Calculated properties

| formula | symmetry | case | functional | remark | result |
|---|---|---|---|---|---|
| polar orthorhombic HfO2 (space group 29) with cation-site Ca at 3.12% and compensating O vacancies on 1.56% of the O sublattice | - | (001) layer strained biaxially by -2%, random alloy modelled by a single Hf31CaO63 SQS, no domain walls, long axis as 1 and polarization direction as 3, fluorite taken as the nonpolar reference | r2SCAN+rVV10 | not checked against measurements | e33 -0.76 C/m2; e31 -0.69 C/m2; e32 -1.50 C/m2; e15 -0.01 C/m2; e24 0.71 C/m2 |
| ZrO2 | Pca21 | interstitial Ar, in the growth that favours it most, with chemical potentials relative to the elements of 0 eV for Ar | r2SCAN with HSE06 band edges | a lower state may be missing; an unsure finite-size correction; not checked against measurements | E_f(q = +4, E_F = E_VBM) 2.50 eV |
| bare Rh(111) surface | - | surface Rh atom (bonded to 9 Rh, and to Se of the adsorbate; 0.1 Å above the adsorbate-free surface's top heavy atom) beside reacted H2Se (split into Se (on Rh) and 2 × H (on Rh)), adsorbate coverage of 1.01 per nm² | r2SCAN+rVV10 | other products may be lower | Rh-Rh bond length (min) 2.63 Å; longest Rh–Rh bond length 2.74 Å; surface–adsorbate Rh–Se bond length 2.36 Å |
| beta-MgAgSb | - | structure optimized with r2SCAN | HSE06 + Boltzmann transport with a constant mean free path | the same calculation in r2SCAN missed its lab check | ordinary R_H at 295 K (H ∥ a, low-field limit, negative if electron-like) 13.4 ×10⁻¹⁰ m³/C; 295 K low-field ordinary Hall coefficient (B along c, electrons negative, holes positive) 5.42 ×10⁻¹⁰ m³/C; low-field ordinary Hall constant at 295 K, averaged over field directions (positive if hole-like) 10.8 ×10⁻¹⁰ m³/C |
| gas-phase electron-impact dissociative ionization e + NH2OH → HONH⁺ + H + 2e | - | parent molecule: hydroxylamine | CCSD(T)//ωB97X-D3(BJ) | - | 0 K thermochemical threshold energy 13.05 eV |
| aqueous [Si(C2H4NO2)2(OH)3]⁻ | - | trigonal bipyramidal, singlet, ligand bound by 2 amine N; ligand, in any protonation state: glycinate | ωB97M-V/SMD//B3LYP-D4 with no outer waters | - | Si–N(amine) Wiberg bond index 0.43; lowest Si–OH WBI 0.71; highest Wiberg bond index (WBI) between Si and a hydroxide ligand 0.76 |
| glassy HfSiO4 | - | reaction Hf-O + H2O → Hf-OH + H-O of one molecule with one Hf-O bond, for a single site chosen for its low-energy transition state, bond length 2.01 Å, the Hf under attack bound to 6 O and the departing O to 1 Si and 1 Hf at 103° to that bond | r2SCAN+rVV10 | barely checked against measurements; a learned potential made the glass; other bonds change too; probably about 0.2 eV too low, to judge by coupled cluster on molecules; the search is unsure in glasses with a metal; next to no barrier is left with zero-point energy; the attacked bond doesn't fully break | barrier to reaction from the molecule's energetically most favourable state beside the bond 0.05 eV |
| gaseous Ga(vinyl)3 | - | name: trivinylgallium | ωB97X-D3(BJ) | - | Hirshfeld charge on Ga 0.49 e; Hirshfeld charge on each vinyl ligand -0.16 e |
| antiparallel bilayer of MoSe2 on WSe2 with its upper layer shifted 7/12 of the cell's long diagonal from AbA AcA stacking | - | sites lettered from the bottom, anions in capitals, strained to a common lattice, AbA BaB is at 1/3 | r2SCAN+rVV10 | not checked against measurements | energy relative to AbA BaB stacking 24.82 meV per unit cell; vertical separation between the closest atomic planes of neighboring layers 3.398 Å; potential step ΔV (upper minus lower vacuum) -31.6 mV |
| Ti5Si3 | P63/mcm | Co migration by the interstitial mechanism | r²SCAN | - | magnetic moment of the cobalt atom in the minimum-energy configuration 0.0 Bohr magnetons; ΔV_rel (ground state) 9.7 Å3; nearest cobalt-titanium separation in the lowest-energy state 2.14 Å |
| the reaction cyclo[C(CH2CH3)CH2CHCHCHCH]* → PhEt* + H* on Ru(10-11) | - | PhEt: ethylbenzene | optB88-vdW//rev-vdW-DF2 | the same calculation in rev-vdW-DF2 missed its lab check | energy barrier for the surface reaction from the adsorbed initial state 0.34 eV |
| gaseous AuCl(N2) | - | name: chloro(dinitrogen)gold | ωB97X-D3(BJ) | - | R_Au–Cl 2.223 Å; center-to-ligand Au-N separation 2.002 Å; Cl-Au-N bond angle 180 ° |
| gas-phase reaction SiH2Cl2 + NH3 → SiHCl2(NH2) + H2 | - | - | transition-state theory on ωB97M-V//PBE0-D3(BJ) | not checked against measurements; the barrier from the reactants' complex may be much higher | log10(k_obs/s⁻¹) under pseudo-first-order conditions, 100 Pa co-reactant, 200 °C -13.4; log10(k_obs/s⁻¹) under pseudo-first-order conditions, 100 Pa co-reactant, 300 °C -10.6; log10(k_obs/s⁻¹) under pseudo-first-order conditions, 100 Pa co-reactant, 400 °C -8.5 |
| Si3N4 | - | primary N recoil, β-Si3N4 type, primary knock-on atom on a 3-fold axis with 3 bonds to Si, simulation cell of 182 atoms at 0 K, initial velocity along [-0.17 -0.01 0.19 -1], at 70° to the vector to a bonded neighbour, aimed 1.2 Å off the N atom 3.8 Å ahead, one run at a recoil energy of 15.7 eV | PBEsol on r2SCAN geometries | not checked against measurements | trajectory's peak potential energy above that of the defect-free crystal 12.22 eV |
| gaseous V(O)Me⁻ | - | quartet, anion of: methyloxovanadium | B2GP-PLYP-D3(BJ)//ωB97X-D3(BJ) | the doublet is spin-contaminated, so the true gap may differ much | doublet–quartet electronic energy gap (E_D − E_Q) 0.28 eV |
| the aqueous half-reaction [SnF3(OH)2(H2O)]⁻ + 2 H⁺ + 2 e⁻ ⇌ [SnF3]⁻ + 3 H2O | - | - | LC-ωPBE-D3(BJ)/SMD//B3LYP-D4 with no outer waters | the same calculation in ωB97M-V/SMD missed its lab check; the method's mean absolute error on like measurements is 0.44 V | standard reduction potential vs. SHE 0.28 V |